baddeleyite (ZrO2), aluminum-for-zirconium substitution, defect charge of -1 by HSE06 -> d(Al–O) for the 4th–5th nearest O atoms 2.04 angstrom, k_stretch(Al–O) for the 4th–5th nearest O -1.1 eV/Å², Al–O stretching force constant for the 6th nearest O atom -3.6 eV/Å²